* indium zinc oxide (amorphous, 1 In per 2 Zn), mean spectrum of 8 random O atoms, melt-quench model no. 6, without defects, 1 eV smearing, energy calibration from the experimental ZnO peak position: r2SCAN with half a core hole (remark: not checked against measurements; a learned potential made the glass) peak photoabsorption cross section in the single-peaked O K-edge spectrum 0.96 Mb